Calculations on Au at an interstitial site in triclinic Ge₄SeS₃ (P1̄) (an ordered alloy) with DD-RSH-CAM yield a nearest-neighbour distance dNN of Au (neighbour: S), charge +1 of 2.35 Å and a nearest-neighbour distance dNN of Au (neighbour: Ge), charge -1 of 2.42 Å.